Computed values

Task: estimate the r2SCAN+U result for Sr3Cr4O7 (I4/mmm, No. 139).
Answer: site magnetic moment (max.) 2.89 μB, net magnetization 0.00 T, spin polarization ratio at the Fermi energy (absolute value) 0.0 % and energetic preference for ferromagnetism over the lowest-lying alternative ordering -204 meV per magnetic atom

Q: What does hybrid DFT (HSE06) give for potassium dicyanamide (R3, No. 146)?
A: The computed E_g is 3.60 eV.

Task: estimate the DFT (r2SCAN) result for SrAgGe (P-6m2, No. 187).
Answer: G 25 GPa and tensile modulus 63 GPa

Task: estimate the DFT (r2SCAN) result for NbO2 (P63/mmc).
Answer: formation energy per atom -2.43 eV per atom
As measured, NbO2 (I41/a) has a formation enthalpy of -796.2 kJ/mol (298 K).